{"formula": "SnNiNb", "sg": "F-43m", "xc": "MACE-MPA-0 (machine-learned potential)", "modulus of rigidity (Hill average) [GPa]": 78.09, "polycrystalline Young's modulus (Hill) [GPa]": 202.8, "elastic tensor component C11 [GPa]": 270.0, "elastic tensor component C12 [GPa]": 116.4, "elastic tensor component C44 [GPa]": 78.99, "Poisson's ratio from the Hill-averaged bulk and shear moduli": 0.298}